Q: What does rev-vdW-DF2 give for CH₃CH on a C54 TiSi₂(131) surface terminated by both Si and Ti atoms (indexed with a < b < c) (remark: this method missed its lab check)?
A: The formation energy referenced to gas-phase CH₄ and H₂ is 0.77 eV.

Q: What does optB88-vdW//rev-vdW-DF2 give for atomic H adsorbed on Rh(111) precovered with 2.5 (MeCp) per nm² (supercell area of 1.57 nm²) (remark: the same calculation in rev-vdW-DF2 missed its lab check on clean surfaces)?
A: The ΔE_form, H₂(g) reference is -0.35 eV.

Task: estimate the HSE06 (relaxed in HSE06) result for interstitial Cl in amorphous InGaZnO4 (at a site where it rests at charge -1 as a chloride ion, with Cl bonded to Zn at 2.39 Å, Ga at 2.57 Å, In at 2.57 Å, Fermi level at the conduction band minimum, against ½Cl2) (remark: a learned potential made the glass; not checked against measurements; one site in one model).
Answer: E_form, charge state -1 0.20 eV

Task: estimate the HISS result for interstitial O close to the interface of Al₂O₃ on the Ga-terminated (001) surface of GaAs (1.0 Å into the amorphous Al2O3 from interface 2, the lower cation-terminated (001) face of GaAs against Al2O3, bonded to 1 Al + 2 Ga at charge +2, bonded to 1 Al + 2 Ga at charge -2, Fermi level at the VBM of GaAs, against O2 molecules) (remark: one site in one model; the defect moves or rebonds away from this site; its depth differs with its charge; not checked against measurements).
Answer: E_form(q = +2) -2.23 eV

Q: What does RPBE//rev-vdW-DF2 give for adsorbed CH₂CHC on θ-CuAl₂(101) with mixed Al/Cu termination (remark: the same calculation in rev-vdW-DF2 missed its lab check)?
A: The formation energy referenced to gas-phase CH₄ and H₂ is 4.64 eV.

Task: estimate the HISS result for the W_Si point defect near the interface of SiO₂ on Si₃N₄ (1.2 Å into the amorphous SiO2 from interface 2, at a site bonded to 1 N + 3 O, Fermi level at the VBM of amorphous Si3N4, against bcc W and Si) (remark: one site in one model; includes a wider rearrangement of the stack; not converged with the cell's size; a hybrid's energy for a metal is a doubtful reference; not checked against measurements).
Answer: E_form(q = -2) 13.03 eV

Q: What does RPBE//rev-vdW-DF2 give for CH₃C(CH₂)N adsorbate on Al/Cu-terminated η2-CuAl(001) slab (axes b < c < a) (remark: the same calculation in rev-vdW-DF2 missed its lab check)?
A: The ΔEf (vs. CH₄(g), NH₃(g), H₂(g)) is 2.97 eV.

Task: estimate the HSE06+D3(BJ) result for an O vacancy near the interface of amorphous Al2O3 on SnO(001) (2.6 Å into the amorphous Al2O3 from interface 2, at a site bonded to 3 Al, Fermi level at the VBM of SnO, against O2 molecules) (remark: one site in one model; not checked against measurements).
Answer: E_form(q = +1) 6.38 eV and E_form(q = 0) 6.13 eV

Q: What does optB88-vdW//rev-vdW-DF2 give for atomic O adsorbed on Ru(0001) precovered with 1.3 cod per nm² (1.59 nm² cell, cod: 1,5-cyclooctadiene) (remark: the same calculation in rev-vdW-DF2 missed its lab check on clean surfaces)?
A: The formation energy referenced to gas-phase H₂O and H₂ is -0.72 eV.

Task: estimate the r²SCAN result for V_Ge near the SiO₂/Si₀.₅Ge₀.₅(001) interface with Si₀.₅Ge₀.₅ coherently strained to Si (d = 4.9 Å into Si₀.₅Ge₀.₅, interface 2, 2 Ge + 2 Si neighbours bonded to the site, EF at VBM of Si₀.₅Ge₀.₅, Ge reference) (remark: one site in one model; not checked against measurements).
Answer: E_form(q = 0) 3.15 eV and E_form(q = -3) 4.43 eV

Task: estimate the r²SCAN result for interstitial H near the interface of Al2O3 on 4H-SiC(0001) (4.6 Å into the amorphous Al2O3 from interface 2, the C face, (000-1), of 4H-SiC against Al2O3, bonded to 1 O at charge +1, bonded to 1 O at charge -1, Fermi level at the VBM of 4H-SiC, against H2 molecules) (remark: one site in one model; includes a wider rearrangement of the stack; involves a charge that breaks a bond of the interface's own; the H stays a proton, with its electrons on the stack's own atoms; its depth differs with its charge; not checked against measurements).
Answer: E_form(q = -1) 0.29 eV

Q: What does optB88-vdW//rev-vdW-DF2 give for Al(CH₃)₃F adsorbed on the Al/Ru-terminated RuAl(110) surface (remark: the same calculation in rev-vdW-DF2 missed its lab check; a bond is so stretched that an adsorbate may be little more than its pieces; some starts fell apart, so it may be short-lived)?
A: The energy of formation from Al(s), CH₄(g), HF(g) and H₂(g) is -0.81 eV.

Q: What does HISS give for F_i defect in amorphous In-Ga-Zn oxide, cation ratio In:Ga:Zn = 2:1:2 (site where it relaxes to a fluoride ion in the -1 charge state, F coordinated to two Zn (1.94, 2.15 Å) and one In (2.36 Å), Fermi level at the CBM, referenced to ½F₂) (remark: a learned potential made the glass; not checked against measurements; one site in one model; includes a lasting rearrangement of the glass)?
A: The E_form, charge state -1 is -4.04 eV.

Q: What does RPBE//rev-vdW-DF2 give for adsorbed cyclo[C(CH₃)CH(SiI)CHCHCH] on ScSi(010) with Sc/Si termination (lattice axes ordered c < a < b) (remark: the same calculation in rev-vdW-DF2 missed its lab check; an adsorbate has partly split; some starts fell apart, so it may be short-lived)?
A: The formation energy with CH₄(g), SiH₄(g), HI(g) and H₂(g) as reference species is 7.08 eV.

Task: estimate the optB88-vdW//rev-vdW-DF2 result for Ir(CH2CHCHCH2)Cp adsorbed on Ir(211) precovered with 5.5 H per nm² (1.82 nm² cell) (remark: the same calculation in rev-vdW-DF2 missed its lab check on clean surfaces).
Answer: formation energy (against Ir(CH2CHCHCH2)Cp(g)) -3.30 eV and shift in adsorption energy vs. the clean surface (positive if weaker) 1.00 eV

Q: What does HISS give for extra O atom at an interstitial site near the amorphous HfO₂/amorphous InGa₃Zn₂O₈ interface (1.1 Å into the amorphous InGa3Zn2O8 from interface 1, bonded to 1 Hf + 1 O at charge +2, bonded to 1 Ga + 1 Hf + 1 In at charge -2, Fermi level at the VBM of amorphous InGa3Zn2O8, against O2 molecules) (remark: one site in one model; not checked against measurements)?
A: The E_form(q = +2) is -3.01 eV, the E_form(q = +1) is -1.06 eV and the E_form(q = 0) is 0.68 eV.